DFT results

With MACE-MPA-0 (machine-learned potential), we obtain for MnNiSi4 (space group P4/mmm, #123) a heat of formation of -0.28 eV atom⁻¹.
With DFT (r2SCAN), we obtain for Li2O3Rh (space group Immm, #71) (constrained to the Li2TaO3 lattice) a density of states N(E) averaged over approximately E_F ± 0.2 eV of 0.621 states/eV per atom.